DFT results

| formula | symmetry | case | functional | result |
|---|---|---|---|---|
| trigonal Co₆PdGe₄ | P3m1 | - | HSE06 | net magnetic moment μ 0.82 μB/atom |
| orthorhombic CaNi₂O₃ | Pmmn | cell parameters taken from CaCu₂O₃ | PBEsol+DMFT | largest lasting magnetic moment of any d shell in the paramagnetic regime 1.836 μB; largest instantaneous d-shell moment m_inst 1.884 μB |
| monoclinic InSbSe₂ | C2/m | - | PET-MAD-S 1.6 (machine-learned potential) | G_VRH 11.13 GPa; E_Hill 29.82 GPa; highest phonon frequency at q = 0 for the cell used in the calculation 212.4 cm^-1; Poisson's ratio from the Hill-averaged bulk and shear moduli 0.340; longitudinal sound speed in the polycrystalline material 2.920 km s⁻¹; transverse sound velocity v_t of the polycrystalline aggregate 1.438 km s⁻¹ |
| monoclinic C₄O₂Se₄ | P2₁/c | under 1.5 GPa | BEEF-vdW | calculated band gap 2.44 eV |